DFT results

Crystal & Case & Method & Remark & Co 2p3/2 binding energy shift relative to the substrate peak [eV] \\
\hline
bare Co(0001) surface & surface Co atom (bonded to 9 Co, and to C and O of the adsorbate; level with the adsorbate-free surface's top heavy atom; one of 3 alike) beside intact adsorbed tricarbonyl(1,3-cyclohexadiene)ruthenium, adsorption density 1.19 nm⁻² & PBEsol ΔSCF on r2SCAN+rVV10 geometries & its lab check passed, but had no case like this; about the mean of a spin-split line & -0.11 \\